Calculated properties

| compound | symmetry | method | result |
|---|---|---|---|
| Sr$_2$Au$_2$Sn | C2/c, monoclinic | DFT-r2SCAN | average net Bader charge per Sr atom 1.38 e; average net Bader charge per Au atom -1.08 e; average net Bader charge per Sn atom -0.60 e |
| Cs2TiO(P2O7) | P212121 | DFT-r2SCAN | average net Bader charge per Cs atom 0.91 e; average net Bader charge per Ti atom 2.28 e; average net Bader charge per P atom 3.87 e; average net Bader charge per O atom -1.48 e |
| Bi$_2$Ti$_2$O$_7$ | Ima2, orthorhombic | DFT-r2SCAN | average net Bader charge per Bi atom 1.98 e; average net Bader charge per Ti atom 2.36 e; average net Bader charge per O atom -1.24 e |
| Bi$_2$(SO$_4$)$_3$ | C2/c, monoclinic | DFT-r2SCAN | average net Bader charge per Bi atom 2.23 e; average net Bader charge per S atom 4.08 e; average net Bader charge per O atom -1.39 e |
| Li$_2$GeF$_6$ | P321, trigonal | DFT-r2SCAN | average net Bader charge per Li atom 0.93 e; average net Bader charge per Ge atom 2.80 e; average net Bader charge per F atom -0.78 e |
| Ag$_8$OF$_6$ | R$\bar{3}$, rhombohedral | DFT-r2SCAN | average net Bader charge per Ag atom 0.67 e; average net Bader charge per O atom -1.00 e; average net Bader charge per F atom -0.73 e |
| Ca$_2$Au$_3$Al$_4$Ge | P$\bar{4}$m2, tetragonal | DFT-r2SCAN | average net Bader charge per Ca atom 1.43 e; average net Bader charge per Au atom -2.65 e; average net Bader charge per Al atom 1.60 e; average net Bader charge per Ge atom -1.30 e |
| C$_6$H$_6$AgBF$_4$N$_4$ | Pc, monoclinic | r2SCAN+rVV10 | average net Bader charge per Ag atom 0.63 e; average net Bader charge per B atom 2.52 e; average net Bader charge per C atom 0.33 e; average net Bader charge per N atom -0.81 e; average net Bader charge per H atom 0.26 e; average net Bader charge per F atom -0.87 e |
| Mg2HgCdSe4 | I-42m | r2SCAN+rVV10 | average net Bader charge per Mg atom 1.65 e; average net Bader charge per Hg atom 0.44 e; average net Bader charge per Cd atom 0.81 e; average net Bader charge per Se atom -1.14 e |
| Ti$_2$V$_2$Pd | I4/mmm, tetragonal | DFT-r2SCAN | average net Bader charge per Ti atom 0.98 e; average net Bader charge per V atom -0.25 e; average net Bader charge per Pd atom -1.47 e |
| NbIrS$_4$ | Pmn2$_1$, orthorhombic | r2SCAN+rVV10 | average net Bader charge per Ir atom 0.46 e; average net Bader charge per Nb atom 1.95 e; average net Bader charge per S atom -0.60 e |
| Pt$_2$InSi$_2$ | C2/m, monoclinic | DFT-r2SCAN | average net Bader charge per Pt atom -1.21 e; average net Bader charge per In atom 0.85 e; average net Bader charge per Si atom 0.78 e |
| LiAlP$_4$O$_{12}$ | Pbcn, orthorhombic | DFT-r2SCAN | average net Bader charge per Li atom 0.92 e; average net Bader charge per Al atom 2.63 e; average net Bader charge per P atom 3.90 e; average net Bader charge per O atom -1.59 e |
| Ac$_2$Al$_3$Si | Pmm2, orthorhombic | DFT-r2SCAN | average net Bader charge per Ac atom 1.50 e; average net Bader charge per Si atom -2.34 e |
| simple cubic BaBiO$_3$ | - | DFT-r2SCAN | average net Bader charge per Ba atom 1.62 e; average net Bader charge per Bi atom 2.24 e; average net Bader charge per O atom -1.28 e |
| Ba$_2$SrCaPd | P4/mmm, tetragonal | DFT-r2SCAN | average net Bader charge per Ba atom 0.87 e; average net Bader charge per Sr atom -0.34 e; average net Bader charge per Ca atom 0.66 e; average net Bader charge per Pd atom -2.06 e |
| LaMoON$_2$ | P2$_1$/c, monoclinic | DFT-r2SCAN | average net Bader charge per La atom 2.04 e; average net Bader charge per Mo atom 2.22 e; average net Bader charge per O atom -1.33 e; average net Bader charge per N atom -1.46 e |
| LiLu$_2$Ir | Fm$\bar{3}$m, cubic | DFT-r2SCAN | average net Bader charge per Li atom 0.81 e; average net Bader charge per Lu atom 1.30 e; average net Bader charge per Ir atom -3.42 e |
| RbPmMgBr$_6$ | P$\bar{3}$1c, trigonal | r2SCAN+rVV10 | average net Bader charge per Rb atom 0.86 e; average net Bader charge per Pm atom 2.05 e; average net Bader charge per Mg atom 1.72 e; average net Bader charge per Br atom -0.77 e |
| Nb$_{10}$C$_7$ | C2/m, monoclinic | DFT-r2SCAN | average net Bader charge per Nb atom 1.34 e; average net Bader charge per C atom -1.92 e |
| K$_2$TlBSe$_3$ | P2$_1$/m, monoclinic | r2SCAN+rVV10 | average net Bader charge per K atom 0.81 e; average net Bader charge per Tl atom 0.47 e; average net Bader charge per B atom 0.86 e; average net Bader charge per Se atom -0.99 e |
| ZnGeN$_2$ | I$\bar{4}$2d, tetragonal | DFT-r2SCAN | average net Bader charge per Zn atom 1.12 e; average net Bader charge per Ge atom 2.08 e; average net Bader charge per N atom -1.60 e |
| Ag$_2$Zn$_2$Al$_3$ | P2$_1$/c, monoclinic | DFT-r2SCAN | average net Bader charge per Ag atom -0.67 e; average net Bader charge per Zn atom -0.25 e; average net Bader charge per Al atom 0.61 e |
| Ni$_2$RuInB | P4/mmm, tetragonal | DFT-r2SCAN | average net Bader charge per Ni atom -0.01 e; average net Bader charge per Ru atom -0.32 e; average net Bader charge per In atom 0.67 e; average net Bader charge per B atom -0.32 e |
| Y$_4$Co$_7$Sn$_6$ | Im$\bar{3}$m, cubic | DFT-r2SCAN | average net Bader charge per Y atom 1.62 e; average net Bader charge per Co atom -0.42 e; average net Bader charge per Sn atom -0.59 e |
| K3Na8Fe(NO3)2(SO4)6·6H2O | R-3 | r2SCAN+U+rVV10 | average net Bader charge per K atom 0.89 e; average net Bader charge per Na atom 0.90 e; average net Bader charge per Fe atom 2.04 e; average net Bader charge per N atom 0.88 e; average net Bader charge per H atom 0.63 e; average net Bader charge per S atom 4.08 e |
| Sb$_3$AsS$_6$ | Cmc2$_1$, orthorhombic | r2SCAN+rVV10 | average net Bader charge per Sb atom 1.28 e; average net Bader charge per As atom 0.91 e; average net Bader charge per S atom -0.79 e |
| PbNi(SO4)2 | C2/m | r2SCAN+U | average net Bader charge per Pb atom 1.61 e; average net Bader charge per Ni atom 1.48 e; average net Bader charge per S atom 4.09 e; average net Bader charge per O atom -1.41 e |
| YScPdPt | F$\bar{4}$3m, cubic | DFT-r2SCAN | average net Bader charge per Y atom 1.72 e; average net Bader charge per Sc atom 1.62 e; average net Bader charge per Pd atom -1.36 e; average net Bader charge per Pt atom -1.98 e |
| Y$_4$SiTe$_3$ | Cmmm, orthorhombic | r2SCAN+rVV10 | average net Bader charge per Y atom 1.68 e; average net Bader charge per Si atom -2.27 e; average net Bader charge per Te atom -1.49 e |
| KMnTiS$_3$ | P$\bar{1}$, triclinic | DFT-r2SCAN | average net Bader charge per K atom 0.84 e; average net Bader charge per Mn atom 1.07 e; average net Bader charge per Ti atom 1.70 e; average net Bader charge per S atom -1.20 e |
| Y2RuPt3Si4 | P-4m2 | DFT-r2SCAN | average net Bader charge per Y atom 1.81 e; average net Bader charge per Ru atom -0.84 e; average net Bader charge per Pt atom -2.11 e; average net Bader charge per Si atom 0.89 e |